Calculated properties

r²SCAN+rVV10 gives BaSc₂Te₄ in No. 63 a conduction-band effective mass of 0.50 m0.
DFT-r2SCAN gives Cu₂O (red copper oxide) in No. 141 a conduction-band effective mass of 0.74 m0. In the lab, Cu2O (Pn-3m) shows an electron mass of 1 m_e.